DFT results

Task: estimate the PBE+D3(BJ) result for AuIn2Bi2 intermetallic (I4mm).
Answer: density of states within about 0.2 eV of the Fermi level 0.527 states/eV per atom

Q: What does DFT-PBE give for RuCuGa4 intermetallic (Pmmm) (+1.5% biaxial strain in the (001) plane)?
A: The density of states within about 0.2 eV of the Fermi level is 0.359 states/eV per atom.

Task: estimate the rev-vdW-DF2 result for AuCu4Al5 intermetallic (Cm).
Answer: density of states within about 0.2 eV of the Fermi level 0.222 states/eV per atom

Task: estimate the DFT (r2SCAN) result for CaHgGeSb2 (P-6m2) (-2.4% biaxial strain in the (0001) plane).
Answer: density of states within about 0.2 eV of the Fermi level 0.428 states/eV per atom, energy relative to the unstrained cell -3.127 meV/atom and mean in-plane stress, positive in tension -0.154 GPa